First-principles data

We ran binary-encounter-Bethe (BEB) theory on Hartree-Fock orbitals with an ωB97M-V threshold on gaseous IrBr(CO)3 (name: bromotricarbonyliridium) (remark: not checked against measurements) and found that its total electron impact ionisation cross-section at 10 eV is 0.143 Å².